Crystal  Symmetry  System  Theory  Remark  A_iso(¹¹⁵In) [MHz]  ¹¹⁵In anisotropic HF coupling A_aniso (A∥ = A_iso + 2A_aniso) [MHz]
bixbyite In2O3  Ia-3  Zn on In's site next to a vacancy of In, charge -1, spin 1/2, on the In site with 6 O at a mean 2.18 Å and the In site with 6 O at a mean 2.19 Å, about C1 symmetry, nucleus: In with 6 O at 2.14 to 2.35 Å, 3.21 Å from the atom with the most spin  PBEsol on HSE06 geometries  the isotropic part lacks core polarization  -48.3  -0.74